Computed values

* amorphous InGaZnO_x (In/Ga/Zn molar ratio 3/1/2), O atom (bonded to 2 In and 2 Zn; 2.85 Å from the defect) at interstitial H (charge -1; as H on metal; nearest metals Zn at 1.7 Å, In at 1.9 Å, In at 2.8 Å, Zn at 3.0 Å and Zn at 3.2 Å): r2SCAN meta-GGA (remark: not checked against measurements; a learned potential made the glass; usually not the lowest form at this charge; includes a lasting rearrangement of the glass; without the cell's charged background, about 0.2 eV higher per unit of positive charge; with the core hole its sign may differ) initial-state O 1s binding-energy shift (relative to its element's mean in the defect-free film) 0.27 eV, initial-state O 1s binding-energy shift (relative to the same atom without the defect) -0.24 eV
* amorphous In-Ga-O with In:Ga = 3:1, O atom (neighbours Ga at 1.90 Å (which has 3 O), Ga at 2.14 Å (4 O), In at 2.19 Å (6 O), In at 2.37 Å (6 O); 2.61 Å from the defect) at an O vacancy (charge 0; the missing O was bonded to 1 In and 2 Ga; nearest metals Ga at 1.6 Å, Ga at 1.9 Å, In at 2.0 Å, Ga at 3.2 Å and In at 3.2 Å): r2SCAN meta-GGA (remark: not checked against measurements; a learned potential made the glass; with the core hole its sign may differ) initial-state O 1s binding-energy shift (relative to its element's mean in the defect-free film) 0.20 eV, initial-state O 1s binding-energy shift (relative to the same atom without the defect) 0.30 eV
* reduced-density amorphous InGaZnO4 (ρ = 5.24 g cm⁻³), O atom (bonded to 1 Ga and 2 Zn; to 1 In, 1 Ga and 2 Zn without the defect; 2.41 Å from the defect) at interstitial H (charge -1; as a hydroxyl; nearest metals Ga at 2.4 Å, Zn at 2.5 Å, Ga at 3.1 Å, Ga at 3.6 Å and Zn at 3.6 Å): r2SCAN meta-GGA (remark: not checked against measurements; a learned potential made the glass; it may ionize in a larger cell; metals trap two of the electrons, and in HSE06 such forms are almost never as stable as charge +1; includes a lasting rearrangement of the glass; without the cell's charged background, about 0.2 eV higher per unit of positive charge; with the core hole its sign may differ) initial-state O 1s binding-energy shift (relative to its element's mean in the defect-free film) -1.17 eV, initial-state O 1s binding-energy shift (relative to the same atom without the defect) -0.83 eV
* amorphous In-Ga-Zn oxide (In:Ga:Zn = 3:1:1), O atom (bonded to 2 In and 2 Zn; 2.77 Å from the defect) at interstitial H (charge -1; as H on metal; nearest metals Zn at 1.7 Å, In at 1.9 Å, In at 3.0 Å, In at 3.3 Å and Ga at 3.4 Å): r2SCAN meta-GGA (remark: not checked against measurements; a learned potential made the glass; usually not the lowest form at this charge; without the cell's charged background, about 0.2 eV higher per unit of positive charge; with the core hole its sign may differ) initial-state O 1s binding-energy shift (relative to its element's mean in the defect-free film) 0.52 eV, initial-state O 1s binding-energy shift (relative to the same atom without the defect) 0.06 eV
* amorphous InGaZnO_x (In/Ga/Zn molar ratio 1/1/2), O atom (bonded to 1 In, 1 Ga and 1 Zn; 3.00 Å from the defect) at an O vacancy holding one H (charge +1; as H on metal; the missing O was bonded to 2 Ga and 1 Zn; nearest metals Ga at 1.7 Å, Ga at 1.9 Å, Zn at 2.0 Å, In at 3.2 Å and Zn at 3.4 Å): r2SCAN meta-GGA (remark: not checked against measurements; a learned potential made the glass; without the cell's charged background, about 0.2 eV higher per unit of positive charge; with the core hole its sign may differ) initial-state O 1s binding-energy shift (relative to its element's mean in the defect-free film) -0.05 eV, initial-state O 1s binding-energy shift (relative to the same atom without the defect) 0.14 eV
* amorphous In-Ga-Zn oxide (In:Ga:Zn = 1:2:1), O atom (neighbours In at 2.07 Å (which has 6 O), In at 2.09 Å (6 O), In at 2.12 Å (5 O)), defect-free, quenched sample 1: r2SCAN meta-GGA (remark: not checked against measurements; a learned potential made the glass) initial-state O 1s binding-energy shift (relative to its element's mean in the defect-free film) -0.64 eV
* amorphous In-Ga-Zn oxide (In:Ga:Zn = 4:2:3), O atom (bonded to 1 In, 1 Ga and 1 Zn; 2.75 Å from the defect) at an O vacancy holding one H (charge -1; as H on metal; the missing O was bonded to 3 In and 1 Zn; nearest metals In at 1.9 Å, In at 2.2 Å, In at 2.2 Å, In at 2.4 Å and Zn at 2.9 Å): r2SCAN meta-GGA (remark: not checked against measurements; a learned potential made the glass; it may ionize in a larger cell; metals trap two of the electrons, and in HSE06 such forms are almost never as stable as charge +1; without the cell's charged background, about 0.2 eV higher per unit of positive charge; with the core hole its sign may differ) initial-state O 1s binding-energy shift (relative to its element's mean in the defect-free film) 0.09 eV, initial-state O 1s binding-energy shift (relative to the same atom without the defect) 0.44 eV
* amorphous InGaZnO_x (In/Ga/Zn molar ratio 1/1/4), O atom (bonded to 1 Ga and 3 Zn; 3.71 Å from the defect) at interstitial H (charge -1; as a hydroxyl; nearest metals Zn at 2.4 Å, Zn at 2.5 Å, Ga at 2.5 Å, Ga at 2.8 Å and In at 3.2 Å): r2SCAN meta-GGA (remark: not checked against measurements; a learned potential made the glass; it may ionize in a larger cell; metals trap two of the electrons, and in HSE06 such forms are almost never as stable as charge +1; includes a lasting rearrangement of the glass; without the cell's charged background, about 0.2 eV higher per unit of positive charge; with the core hole its sign may differ) initial-state O 1s binding-energy shift (relative to its element's mean in the defect-free film) -0.04 eV, initial-state O 1s binding-energy shift (relative to the same atom without the defect) 0.05 eV
* amorphous InGaZnO_x (In/Ga/Zn molar ratio 1/3/2), O atom (neighbours Ga at 1.83 Å (which has 4 O), Zn at 1.95 Å (4 O), Zn at 1.95 Å (4 O)), quenched sample no. 5, free of defects: r2SCAN meta-GGA (remark: not checked against measurements; a learned potential made the glass) initial-state O 1s binding-energy shift (relative to its element's mean in the defect-free film) -0.38 eV
* amorphous InGaZnO_x (In/Ga/Zn molar ratio 10/1/1), O atom (bonded to 2 In and 1 Zn; 3.39 Å from the defect) at an O vacancy (charge 0; the missing O was bonded to 2 In and 1 Ga; nearest metals In at 1.7 Å, In at 1.8 Å, Ga at 2.2 Å, In at 3.6 Å and Zn at 3.8 Å): r2SCAN meta-GGA (remark: not checked against measurements; a learned potential made the glass; it may ionize in a larger cell; with the core hole its sign may differ) initial-state O 1s binding-energy shift (relative to its element's mean in the defect-free film) 0.06 eV, initial-state O 1s binding-energy shift (relative to the same atom without the defect) 0.35 eV
* amorphous InGaZnO_x (In/Ga/Zn molar ratio 5/1/3), O atom (bonded to 1 In, 1 Ga and 2 Zn; 3.12 Å from the defect) at interstitial H (charge +1; as a hydroxyl; nearest metals Zn at 2.4 Å, In at 2.5 Å, In at 2.8 Å, In at 3.0 Å and In at 3.1 Å): r2SCAN meta-GGA (remark: not checked against measurements; a learned potential made the glass; without the cell's charged background, about 0.2 eV higher per unit of positive charge; with the core hole its sign may differ) initial-state O 1s binding-energy shift (relative to its element's mean in the defect-free film) 0.48 eV, initial-state O 1s binding-energy shift (relative to the same atom without the defect) -0.02 eV
* amorphous Ga2O3, O atom (bonded to 4 Ga; 3.86 Å from the defect) at interstitial H (charge +1; as a hydroxyl; nearest metals Ga at 2.3 Å, Ga at 2.3 Å, Ga at 2.8 Å, Ga at 2.8 Å and Ga at 3.2 Å): r2SCAN meta-GGA (remark: not checked against measurements; a learned potential made the glass; without the cell's charged background, about 0.2 eV higher per unit of positive charge; with the core hole its sign may differ) initial-state O 1s binding-energy shift (relative to its element's mean in the defect-free film) 0.24 eV, initial-state O 1s binding-energy shift (relative to the same atom without the defect) 0.19 eV
* amorphous InGaZnO_x (In/Ga/Zn molar ratio 2/2/1), O atom (neighbours Ga at 1.81 Å (which has 4 O), Zn at 1.91 Å (4 O), In at 2.11 Å (6 O)), quenched sample no. 3, free of defects: r2SCAN meta-GGA (remark: not checked against measurements; a learned potential made the glass) initial-state O 1s binding-energy shift (relative to its element's mean in the defect-free film) -0.30 eV
* amorphous InGaZnO_x (In/Ga/Zn molar ratio 2/1/1), O atom (bonded to 3 In and 1 Zn; 2.63 Å from the defect) at an O vacancy (charge +2; the missing O was bonded to 3 In; nearest metals In at 2.2 Å, In at 2.5 Å, Ga at 2.7 Å, Zn at 2.7 Å and Zn at 2.8 Å): r2SCAN meta-GGA (remark: not checked against measurements; a learned potential made the glass; includes a lasting rearrangement of the glass; without the cell's charged background, about 0.2 eV higher per unit of positive charge; with the core hole its sign may differ) initial-state O 1s binding-energy shift (relative to its element's mean in the defect-free film) 0.37 eV, initial-state O 1s binding-energy shift (relative to the same atom without the defect) 0.37 eV
* amorphous InGaZnO_x (In/Ga/Zn molar ratio 2/3/1), O atom (bonded to 1 In and 2 Ga; 2.83 Å from the defect) at an O vacancy holding one H (charge +1; as H on metal; the missing O was bonded to 1 In and 2 Ga; nearest metals Ga at 1.7 Å, In at 2.0 Å, Ga at 2.8 Å, Ga at 2.9 Å and Ga at 3.3 Å): r2SCAN meta-GGA (remark: not checked against measurements; a learned potential made the glass; without the cell's charged background, about 0.2 eV higher per unit of positive charge; with the core hole its sign may differ) initial-state O 1s binding-energy shift (relative to its element's mean in the defect-free film) 0.14 eV, initial-state O 1s binding-energy shift (relative to the same atom without the defect) -0.15 eV
* amorphous InGaZnO_x (In/Ga/Zn molar ratio 1/3/6), O atom (neighbours Zn at 1.85 Å (which has 3 O), Zn at 1.90 Å (4 O), Zn at 1.94 Å (4 O); 2.81 Å from the defect) at an O vacancy (charge 0; the missing O was bonded to 1 In, 1 Ga and 1 Zn; nearest metals Ga at 1.7 Å, In at 1.8 Å, Zn at 2.5 Å, Zn at 3.3 Å and Zn at 3.5 Å): r2SCAN meta-GGA (remark: not checked against measurements; a learned potential made the glass; with the core hole its sign may differ) initial-state O 1s binding-energy shift (relative to its element's mean in the defect-free film) -0.17 eV, initial-state O 1s binding-energy shift (relative to the same atom without the defect) 0.52 eV
* amorphous In-Ga-Zn oxide (In:Ga:Zn = 4:1:1), O atom (bonded to 2 In and 1 Ga; to 3 In and 1 Ga without the defect; 3.66 Å from the defect) at interstitial H (charge -1; as H on metal; nearest metals In at 1.9 Å, In at 2.1 Å, In at 2.9 Å, In at 3.0 Å and Zn at 3.4 Å): r2SCAN meta-GGA (remark: not checked against measurements; a learned potential made the glass; usually not the lowest form at this charge; without the cell's charged background, about 0.2 eV higher per unit of positive charge; with the core hole its sign may differ) initial-state O 1s binding-energy shift (relative to its element's mean in the defect-free film) -0.46 eV, initial-state O 1s binding-energy shift (relative to the same atom without the defect) -0.49 eV
* amorphous Ga-Zn-O with Ga:Zn = 1:1, O atom (bonded to 2 Ga and 1 Zn; 3.69 Å from the defect) at interstitial H (charge +1; as a hydroxyl; nearest metals Ga at 2.3 Å, Zn at 2.3 Å, Ga at 2.4 Å, Ga at 2.6 Å and Zn at 2.8 Å): r2SCAN meta-GGA (remark: not checked against measurements; a learned potential made the glass; without the cell's charged background, about 0.2 eV higher per unit of positive charge; with the core hole its sign may differ) initial-state O 1s binding-energy shift (relative to its element's mean in the defect-free film) 0.72 eV, initial-state O 1s binding-energy shift (relative to the same atom without the defect) 0.38 eV
* amorphous Ga-Zn-O with Ga:Zn = 5:1, O atom (bonded to 3 Ga; 2.81 Å from the defect) at interstitial H (charge -1; as H on metal; nearest metals Ga at 1.6 Å, Ga at 2.1 Å, Ga at 3.0 Å, Ga at 3.1 Å and Zn at 3.3 Å): r2SCAN meta-GGA (remark: not checked against measurements; a learned potential made the glass; usually not the lowest form at this charge; includes a lasting rearrangement of the glass; without the cell's charged background, about 0.2 eV higher per unit of positive charge; with the core hole its sign may differ) initial-state O 1s binding-energy shift (relative to its element's mean in the defect-free film) 0.48 eV, initial-state O 1s binding-energy shift (relative to the same atom without the defect) -0.05 eV
* amorphous In-Zn oxide (In:Zn = 5:1), O atom (bonded to 3 In; 2.86 Å from the defect) at an O vacancy holding two H (charge 0; as two H on metals; the missing O was bonded to 3 In; nearest metals In at 2.0 Å, In at 2.1 Å, In at 2.3 Å, In at 2.8 Å and In at 3.3 Å): r2SCAN meta-GGA (remark: not checked against measurements; a learned potential made the glass; with the core hole its sign may differ) initial-state O 1s binding-energy shift (relative to its element's mean in the defect-free film) 0.03 eV, initial-state O 1s binding-energy shift (relative to the same atom without the defect) 0.09 eV
* In2O3 in the amorphous phase, O atom (bonded to 4 In; 3.47 Å from the defect) at interstitial H (charge +1; as a hydroxyl; nearest metals In at 2.5 Å, In at 2.6 Å, In at 2.9 Å, In at 3.1 Å and In at 3.3 Å): r2SCAN meta-GGA (remark: not checked against measurements; a learned potential made the glass; the structure isn't a minimum in HSE06; without the cell's charged background, about 0.2 eV higher per unit of positive charge; with the core hole its sign may differ) initial-state O 1s binding-energy shift (relative to its element's mean in the defect-free film) -0.04 eV, initial-state O 1s binding-energy shift (relative to the same atom without the defect) -0.02 eV
* amorphous In-Ga-O with In:Ga = 1:2, O atom (bonded to 1 In and 2 Ga; 2.34 Å from the defect) at interstitial H (charge -1; as H on metal; nearest metals In at 1.8 Å, Ga at 1.9 Å, Ga at 3.2 Å, In at 3.3 Å and Ga at 3.7 Å): r2SCAN meta-GGA (remark: not checked against measurements; a learned potential made the glass; usually not the lowest form at this charge; without the cell's charged background, about 0.2 eV higher per unit of positive charge; with the core hole its sign may differ) initial-state O 1s binding-energy shift (relative to its element's mean in the defect-free film) -0.33 eV, initial-state O 1s binding-energy shift (relative to the same atom without the defect) -0.24 eV
* amorphous In-Zn-O with In:Zn = 1:5, O atom (bonded to 1 In and 3 Zn; 3.89 Å from the defect) at interstitial H (charge -1; as a hydroxyl; nearest metals Zn at 2.4 Å, Zn at 2.4 Å, Zn at 2.6 Å, Zn at 2.8 Å and Zn at 2.9 Å): r2SCAN meta-GGA (remark: not checked against measurements; a learned potential made the glass; it may ionize in a larger cell; metals trap two of the electrons, and in HSE06 such forms are almost never as stable as charge +1; includes a lasting rearrangement of the glass; without the cell's charged background, about 0.2 eV higher per unit of positive charge; with the core hole its sign may differ) initial-state O 1s binding-energy shift (relative to its element's mean in the defect-free film) -0.18 eV, initial-state O 1s binding-energy shift (relative to the same atom without the defect) -0.07 eV
* amorphous In-Zn-O with In:Zn = 1:1, O atom (bonded to 2 In and 2 Zn; 3.39 Å from the defect) at an O vacancy (charge 0; the missing O was bonded to 3 In; nearest metals In at 1.8 Å, In at 1.9 Å, In at 2.7 Å, Zn at 3.0 Å and Zn at 3.3 Å): r2SCAN meta-GGA (remark: not checked against measurements; a learned potential made the glass; with the core hole its sign may differ) initial-state O 1s binding-energy shift (relative to its element's mean in the defect-free film) 0.27 eV, initial-state O 1s binding-energy shift (relative to the same atom without the defect) -0.07 eV
* amorphous In-Ga-Zn oxide (In:Ga:Zn = 1:4:1), O atom (bonded to 2 Ga and 1 Zn; 2.93 Å from the defect) at interstitial H (charge -1; as H on metal; nearest metals Ga at 1.6 Å, Ga at 2.5 Å, In at 2.7 Å, Ga at 2.9 Å and Ga at 3.4 Å): r2SCAN meta-GGA (remark: not checked against measurements; a learned potential made the glass; usually not the lowest form at this charge; without the cell's charged background, about 0.2 eV higher per unit of positive charge; with the core hole its sign may differ) initial-state O 1s binding-energy shift (relative to its element's mean in the defect-free film) 0.01 eV, initial-state O 1s binding-energy shift (relative to the same atom without the defect) -0.05 eV
* amorphous InGaZnO_x (In/Ga/Zn molar ratio 2/1/3), O atom (bonded to 2 In and 2 Zn; 2.65 Å from the defect) at an O vacancy holding one H (charge -1; as H on metal; the missing O was bonded to 1 In, 1 Ga and 2 Zn; nearest metals In at 1.9 Å, Ga at 1.9 Å, Zn at 2.4 Å, Zn at 2.4 Å and Zn at 3.4 Å): r2SCAN meta-GGA (remark: not checked against measurements; a learned potential made the glass; it may ionize in a larger cell; metals trap two of the electrons, and in HSE06 such forms are almost never as stable as charge +1; without the cell's charged background, about 0.2 eV higher per unit of positive charge; with the core hole its sign may differ) initial-state O 1s binding-energy shift (relative to its element's mean in the defect-free film) -0.16 eV, initial-state O 1s binding-energy shift (relative to the same atom without the defect) 0.16 eV
* amorphous In-Ga oxide (In:Ga = 1:5), O atom (bonded to 3 Ga; 3.92 Å from the defect) at interstitial H (charge +1; as a hydroxyl; nearest metals Ga at 2.4 Å, Ga at 2.5 Å, In at 2.7 Å, Ga at 2.8 Å and Ga at 3.0 Å): r2SCAN meta-GGA (remark: not checked against measurements; a learned potential made the glass; without the cell's charged background, about 0.2 eV higher per unit of positive charge; with the core hole its sign may differ) initial-state O 1s binding-energy shift (relative to its element's mean in the defect-free film) 0.01 eV, initial-state O 1s binding-energy shift (relative to the same atom without the defect) 0.17 eV
* amorphous InGaZnO_x (In/Ga/Zn molar ratio 2/1/2), O atom (bonded to 1 In, 1 Ga and 1 Zn; 3.26 Å from the defect) at interstitial H (charge -1; as a hydroxyl; nearest metals In at 2.6 Å, Zn at 2.7 Å, In at 2.7 Å, In at 2.7 Å and In at 2.8 Å): r2SCAN meta-GGA (remark: not checked against measurements; a learned potential made the glass; it may ionize in a larger cell; metals trap two of the electrons, and in HSE06 such forms are almost never as stable as charge +1; includes a lasting rearrangement of the glass; without the cell's charged background, about 0.2 eV higher per unit of positive charge; with the core hole its sign may differ) initial-state O 1s binding-energy shift (relative to its element's mean in the defect-free film) -0.25 eV, initial-state O 1s binding-energy shift (relative to the same atom without the defect) -0.19 eV